Computed values

compound; symmetry; case; functional; remark; result
Sn2S3Te; P3m1; +3% uniaxial strain along [1-100], other dimensions held; rev-vdW-DF2; -; "mean nearest-neighbour (NN) spacing 2.679 Å; shortest Te–X distance (X in the first shell) 2.944 Å; maximum first-shell Te–neighbour separation r_max 2.955 Å"
cubic CrAu3; No. 221; 120-degree spiral spin configuration; PBEsol; -; mean nearest-neighbour (NN) spacing 2.858 Å
rhombohedral Co4ZnSi3; No. 146; (0001) plane strained biaxially by -2.4%, remaining dimensions unchanged; r2SCAN; -; "mean nearest-neighbour (NN) spacing 2.248 Å; shortest Zn–X distance (X in the first shell) 2.368 Å; maximum first-shell Zn–neighbour separation r_max 2.688 Å"
cubic Mg4La4CdHg3In4; No. 215; keeping the Mg4La4Zn3CdIn4 lattice; r2SCAN; -; "mean nearest-neighbour (NN) spacing 3.177 Å; average distance from the Hg site to its 8 nearest neighbors 3.184 Å"
cubic Pb2FeBiO6; No. 225; keeping the Ba2FeBiO6 lattice; r2SCAN; -; "mean nearest-neighbour (NN) spacing 2.142 Å; average distance from the Pb site to its 12 nearest neighbors 2.938 Å"
trigonal NbTi2O6; No. 149; -; r2SCAN; doubtful: the cells may be in different spin or electronic states, so their differences needn't come from the stated change; "mean nearest-neighbour (NN) spacing 1.994 Å; cell length a 5.035 Å; lattice constant c 4.397 Å"
monoclinic ordered SnSe0.5Te0.5; No. 11; keeping the Ge2SeTe lattice; rev-vdW-DF2; -; "mean nearest-neighbour (NN) spacing 2.831 Å; average distance from the Sn site to its first coordination shell 2.934 Å"
cubic CaSiO3 perovskite; -; (001) plane strained biaxially by -2.25%, remaining dimensions unchanged; HSE06; -; "mean nearest-neighbour (NN) spacing 1.897 Å; shortest Ca–X distance (X in the first shell) 2.467 Å; maximum first-shell Ca–neighbour separation r_max 2.496 Å"
CuCoAl; P-62m; on the lattice of TiCoAl; PBEsol; -; "mean nearest-neighbour (NN) spacing 2.507 Å; average distance from the Cu site to its 13 nearest neighbors 2.725 Å"
trigonal B5AlP5As; No. 156; under uniaxial strain of +3% in the [11-20] direction, other dimensions fixed; r2SCAN; -; "mean nearest-neighbour (NN) spacing 2.018 Å; shortest Al–X distance (X in the first shell) 2.223 Å; maximum first-shell Al–neighbour separation r_max 2.381 Å"
tetragonal Mg3BN3; No. 123; under uniaxial strain of +1.5% in the [001] direction, other dimensions fixed; HSE06; -; "mean nearest-neighbour (NN) spacing 1.761 Å; shortest N–X distance (X in the first shell) 1.341 Å; maximum first-shell N–neighbour separation r_max 2.175 Å"
tetragonal Pb2AlTaO6; No. 123; keeping the Pb2FeTaO6 lattice; r2SCAN; -; "mean nearest-neighbour (NN) spacing 2.128 Å; average distance from the Al site to its 6 nearest neighbors 2.002 Å"
trigonal In2NBi; No. 156; keeping the In2NSb lattice; r2SCAN; -; "mean nearest-neighbour (NN) spacing 2.491 Å; average distance from the Bi site to its first coordination shell 3.325 Å"
orthorhombic Sr2Pb2SiGe; No. 74; keeping the Sr2Ca2SiGe lattice; PBEsol; -; "mean nearest-neighbour (NN) spacing 3.110 Å; average distance from the Pb site to its 4 nearest neighbors 3.070 Å"
tetragonal Ag4Al3; No. 107; (001) plane strained biaxially by +2.4%, remaining dimensions unchanged; r2SCAN; -; "mean nearest-neighbour (NN) spacing 2.861 Å; shortest Ag–X distance (X in the first shell) 2.820 Å; maximum first-shell Ag–neighbour separation r_max 2.986 Å"
cubic LiLuNiPb; No. 216; (001) plane strained biaxially by +1.5%, remaining dimensions unchanged; HSE06; -; "mean nearest-neighbour (NN) spacing 2.854 Å; shortest Li–X distance (X in the first shell) 2.854 Å; maximum first-shell Li–neighbour separation r_max 2.854 Å"
orthorhombic Ca3AlN3; No. 63; keeping the Ca3MnN3 lattice; PBEsol; -; "mean nearest-neighbour (NN) spacing 2.023 Å; average distance from the Al site to its 3 nearest neighbors 1.832 Å"
tetragonal TiPt2Al; No. 123; keeping the TiCu2Al lattice; r2SCAN; -; "mean nearest-neighbour (NN) spacing 2.572 Å; average distance from the Pt site to its 13 nearest neighbors 2.723 Å"
In6GaAs7; R3; on the lattice of In6GaP7; r2SCAN; -; "mean nearest-neighbour (NN) spacing 2.489 Å; average distance from the As site to its 4 nearest neighbors 2.529 Å"
monoclinic GaAlAsSb; No. 10; keeping the GaAlPSb lattice; r2SCAN; -; "mean nearest-neighbour (NN) spacing 2.482 Å; average distance from the As site to its 4 nearest neighbors 2.489 Å"
tetragonal Rb3NbO8; No. 121; keeping the K3NbO8 lattice; r2SCAN; -; "mean nearest-neighbour (NN) spacing 1.828 Å; average distance from the Rb site to its first coordination shell 2.920 Å"
tetragonal CaPt2AlSn; No. 129; under uniaxial strain of +2% in the [110] direction, other dimensions fixed; r2SCAN; -; "mean nearest-neighbour (NN) spacing 2.739 Å; shortest Ca–X distance (X in the first shell) 3.270 Å; maximum first-shell Ca–neighbour separation r_max 3.668 Å"
tetragonal K2CdTiO4; No. 82; +2.25% shear, axes [001] and [110]; r2SCAN; -; "mean nearest-neighbour (NN) spacing 2.088 Å; shortest O–X distance (X in the first shell) 1.822 Å; maximum first-shell O–neighbour separation r_max 1.828 Å"
Nb2GaC MAX phase; No. 194; under uniaxial strain of +1% in the [0001] direction, other dimensions fixed; r2SCAN; -; "mean nearest-neighbour (NN) spacing 2.353 Å; shortest Ga–X distance (X in the first shell) 2.844 Å; maximum first-shell Ga–neighbour separation r_max 3.138 Å"
rhombohedral ZnIn2GeO6; No. 146; under uniaxial strain of -2.4% in the [0001] direction, other dimensions fixed; HSE06; -; "mean nearest-neighbour (NN) spacing 1.954 Å; shortest In–X distance (X in the first shell) 2.098 Å; maximum first-shell In–neighbour separation r_max 2.241 Å"
WMoS3Te; -; nanosheet, biaxially strained in plane by +1.6%; r2SCAN; -; "mean nearest-neighbour (NN) spacing 2.467 Å; vertical height h between the lowest and highest atoms 3.452 Å; shortest S–X distance (X in the first shell) 2.406 Å; maximum first-shell S–neighbour separation r_max 2.442 Å"
LTO La2CuO4; -; +1.5% shear, axes [001] and [100]; r2SCAN; -; "mean nearest-neighbour (NN) spacing 2.147 Å; shortest Cu–X distance (X in the first shell) 1.897 Å; maximum first-shell Cu–neighbour separation r_max 1.924 Å"
Rb3KCu2As2; Pm; on the lattice of Rb3KCu2P2; HSE06; -; "mean nearest-neighbour (NN) spacing 2.892 Å; average distance from the As site to its 2 nearest neighbors 2.330 Å"
hexagonal Ni2Si; No. 194; keeping the Pt2Si lattice; r2SCAN; -; "mean nearest-neighbour (NN) spacing 2.495 Å; average distance from the Ni site to its first coordination shell 2.779 Å"
orthorhombic Au3Cu; No. 59; (001) plane strained biaxially by +1.6%, remaining dimensions unchanged; r2SCAN; -; "mean nearest-neighbour (NN) spacing 2.813 Å; shortest Cu–X distance (X in the first shell) 2.830 Å; maximum first-shell Cu–neighbour separation r_max 2.903 Å"
orthorhombic ordered Hf2In0.5Al0.5; No. 65; keeping the Hf4InSn lattice; r2SCAN; -; "mean nearest-neighbour (NN) spacing 3.029 Å; average distance from the Al site to its 14 nearest neighbors 3.240 Å"
rhombohedral ordered Sn3.5Si2.5Pb; No. 160; keeping the Sn7Ge2Si5 lattice; r2SCAN; -; "mean nearest-neighbour (NN) spacing 2.562 Å; average distance from the Pb site to its 4 nearest neighbors 2.737 Å"